Calculated properties

* H interstitial in amorphous In-Ga-Zn-O (In:Ga:Zn = 3:2:1), 174-atom cell, configuration 4: DD-PBE0 + transition-state theory with r2SCAN prefactors (remark: a learned potential made the glass; the activation energy is too high, to judge by measurements) log₁₀(D₀ / cm² s⁻¹) for charge state +1, 100–400 °C -1.6
* hydrogen interstitial in melt-quenched amorphous InGaZnO4 (270 K/ps), 168-atom cell, configuration 1: HSE06 (relaxed in HSE06) + transition-state theory with r2SCAN prefactors (remark: a learned potential made the glass; the activation energy is too high, to judge by measurements) log₁₀(D₀ / cm² s⁻¹) for charge state +1, 100–400 °C -0.9
* O-vacancy defect in an a-In-Zn-O film composition of In:Zn = 1:5 (atomic), 150-atom cell, configuration 5: r2SCAN + transition-state theory (remark: a learned potential made the glass; not checked against measurements) log₁₀(D₀ / cm² s⁻¹) for charge state +2, 100–400 °C -0.5
* O-vacancy defect in an a-In-Zn-O film composition of In:Zn = 2:1 (atomic), 168-atom cell, configuration 5: r2SCAN + transition-state theory (remark: a learned potential made the glass; not checked against measurements; corrected for the glass's own relaxation) log₁₀(D₀ / cm² s⁻¹) for charge state +2, 100–400 °C -1.3
* interstitial H in amorphous In-Ga-Zn oxide (In:Ga:Zn = 1:4:1), 174-atom sample no. 5: HSE06 + transition-state theory with r2SCAN prefactors (remark: a learned potential made the glass; the activation energy is too high, to judge by measurements) log₁₀(D₀ / cm² s⁻¹) for charge state +1, 100–400 °C -0.9
* H interstitial in amorphous In-Ga-Zn-O (In:Ga:Zn = 1:1:2), 162-atom cell, configuration 8: HISS + transition-state theory with r2SCAN prefactors (remark: a learned potential made the glass; the activation energy is too high, to judge by measurements) log₁₀(D₀ / cm² s⁻¹) for charge state +1, 100–400 °C -1.5
* O-vacancy defect in an a-In-Ga-O film composition of In:Ga = 2:1 (atomic), 180-atom cell, configuration 4: r2SCAN + transition-state theory (remark: a learned potential made the glass; not checked against measurements) log₁₀(D₀ / cm² s⁻¹) for charge state +2, 100–400 °C -1.0
* H interstitial in amorphous In-Ga-Zn-O (In:Ga:Zn = 4:1:1), 174-atom cell, configuration 6: HSE06 + transition-state theory with r2SCAN prefactors (remark: a learned potential made the glass; the activation energy is too high, to judge by measurements) log₁₀(D₀ / cm² s⁻¹) for charge state +1, 100–400 °C 0.5